Calculated properties

rev-vdW-DF2 predicts that the reaction Ir(acac)(CO)2(g) → Ir(s) + 3/2 C2H4(g) + 4 CO(g) + 1/2 H2(g) (acac: acetylacetonate) (remark: this method missed its lab check, putting depositions too far uphill) has a ΔE_el for the reaction of 4.80 eV, a Gibbs free energy of reaction at 200 °C and 1 bar partial pressure of each gas of 0.73 eV, a Gibbs free energy of reaction at 300 °C and 1 bar partial pressure of each gas of -0.02 eV and a Gibbs free energy of reaction at 400 °C and 1 bar partial pressure of each gas of -0.76 eV.